Computed values

- As4Hf2Ni2Pd2V (space group Pm, monoclinic), Zn replacing Pd (10-fold site), 1-in-6 replacement: PBEsol+DMFT largest local d moment surviving at long times in the paramagnet 1.885 μB, maximum instantaneous local moment of a d shell 2.532 μB
- HfSnO4 (space group Pmmm), neutral Hf vacancy (site 2 of 2), 24-atom cell, from the pure elements: optB86b-vdW (remark: doubtful: it includes the strain energy of another functional's geometry) E_form 18.1 eV
- ordered AlP0.4As0.4Sb0.2 (space group R3m, rhombohedral): hybrid DFT (HSE06) heat of formation -0.6 eV per atom
- ordered WTe1.25S0.75 (space group Cm, monoclinic): DD-r²SCANH+SOC calculated E_gap 1.0 eV
- powellite (calcium molybdate), Ti replacing Mo, 1-in-8 replacement: DFT-PBEsol ΔE_sub 2.3 eV
- BaVF6 (space group R-3m), (11-20) surface, 7.4 Å film: hybrid DFT (HSE06) surface energy σ 0.2 J/m2
- In5N2AsSb2 (space group Cm): N12 electronic density of states near the Fermi level (within about 0.2 eV) 0.120 states/eV per atom
- NbAu2Zn3 (space group P4/mmm): MACE-MPA-0 (machine-learned potential) modulus of rigidity (Hill average) 36.62 GPa, Young's modulus E in the Hill approximation 100.3 GPa, second-order elastic constant C11 181.6 GPa, second-order elastic constant C12 105.2 GPa, second-order elastic constant C13 109.8 GPa, second-order elastic constant C33 147.4 GPa
- La2ZnGa2 (space group C2/m): DFT-PBEsol compression modulus 59 GPa
- Cr2Pd3Pt3 (space group Fmmm, orthorhombic): DFT (LDA) electronic density of states near the Fermi level (within about 0.4 eV) 1.096 states/eV per atom, spin polarization P close to the Fermi level 59.31 %, modulus of rigidity (Hill average) 112.0 GPa, Young's modulus E in the Hill approximation 293.3 GPa, maximum site-projected spin moment 2.523 μB, energy of mixing ΔE_mix (reference states: CrPt3 and CrPd3, both in space group Pm-3m) -18.94 meV/atom
- Ba2BiMgO6 (space group Fm-3m, cubic), Ca replacing Mg, 1-in-4 replacement: DFT-PBEsol ΔE_sub -0.2 eV
- AlO4W (space group Cmmm, orthorhombic), (010) face, slab thickness = 10.0 Å: DFT (LDA) electronic density of states near the Fermi level (within about 0.2 eV) 0.374 states/eV per atom
- ordered ZrS1.5Se0.5, P replacing S (site 1 of 3) in a sheet, 1-in-18 replacement: DFT-PBEsol (remark: doubtful) ΔE_sub 2.5 eV
- V2Mo13 (space group P-1), (100) surface, 10.2 Å film: BLYP electronic density of states near the Fermi level (within about 0.2 eV) 0.769 states/eV per atom
- GaNiRh2Sc4 (space group R-3m, rhombohedral): DFT-PBEsol volume per atom 17 A^3/atom
- Sc2Cu2Sn (space group Cmmm), (110) surface, 11.9 Å film: r²SCAN+SOC workfunction 3.4 eV
- AlCTi3 (space group Pm-3m, cubic), Mg replacing Al, 1-in-8 replacement: DFT-PBEsol electronic density of states near the Fermi level (within about 0.4 eV) 0.636 states/eV per atom
- Cd2HgS2Se (space group Cmc2_1, orthorhombic): hybrid DFT (HSE06) unit-cell parameter a 12.70 Å, b 7.330 Å, lattice constant c 6.902 Å, calculated density 5.878 g/cm3, mean nearest-neighbor separation 2.571 Å, separation of the closest pair of atoms 2.550 Å
- Hf3GeO8 (space group P2/m), neutral Hf vacancy (site 1 of 2), 24-atom cell, from the pure elements: hybrid DFT (HSE06) E_form 17.6 eV
- F6ReZn (space group R-3, rhombohedral): hybrid DFT (HSE06) maximum site-projected spin moment 1.816 μB
- Ti5Ir6Zn (space group Immm): hybrid DFT (HSE06) electronic density of states near the Fermi level (within about 0.4 eV) 0.426 states/eV per atom
- CNNbTi (space group P-6m2, hexagonal): BLYP (remark: doubtful: it includes the strain energy of another functional's geometry) heat of formation -1.2 eV per atom
- In5Pt11 (space group P2/m, monoclinic): GAM electronic density of states near the Fermi level (within about 0.4 eV) 0.463 states/eV per atom
- RbCuMnS2 (space group I-4m2): DFT (LDA) magnetic moment per atom 1.0 μB/atom
- AgCuZn2 (space group I-4m2, tetragonal), (100) face, slab thickness = 3.7 Å: hybrid DFT (HSE06) calculated E_gap 0.0 eV
- Cl6Fr2InSc (space group Fm-3m, cubic), (110) face, slab thickness = 15.4 Å: HSEsol conduction band minimum below the vacuum level 2.5 eV
- ordered Cs0.5NaLi1.5Bi (space group P3m1, trigonal): DFT-PBEsol heat of formation -0.4 eV per atom
- SrZn11 (space group I41/amd), Hg substituting for Zn (site 1 of 3), 1 in 22: hybrid DFT (HSE06) ΔE_sub 0.0 eV
- CoGeMn2 (space group P4/mmm, tetragonal), In replacing Ge, 1-in-8 replacement: SOGGA electronic density of states near the Fermi level (within about 0.4 eV) 0.952 states/eV per atom, spin polarization P close to the Fermi level -5.78 %, total spin magnetic moment of the cell 42.2 μB, maximum site-projected spin moment 2.325 μB
- B2IrPt2 (space group C2/m, monoclinic): DFT-PBEsol volume per atom 12 A^3/atom
- Al4Ca2CuPt3 (space group C222, orthorhombic), Ni replacing Al (site 1 of 3), 1-in-12 replacement: hybrid DFT (HSE06) ΔE_sub 1.6 eV
- KLaO6Ti2 (space group P4/mmm, tetragonal), N replacing O (site 3 of 3), doped with 4.17% nitrogen: DFT-PBEsol unit-cell parameter a 3.890 Å, lattice constant c 7.835 Å, mean distance between the dopant and its 2 nearest neighbours 1.923 Å, change in cell volume per atom 0.573 %